Computed values

[HSE06@PBE] orthorhombic InLaO3, +1.5% strain applied along the [010] axis: calculated VBM–CBM gap = 3.99 eV
[DFT-PBEsol] trigonal SnGa2Co6Mn3 [No. 164], -2.4% strain applied along the [0001] axis: calculated VBM–CBM gap = 0.00 eV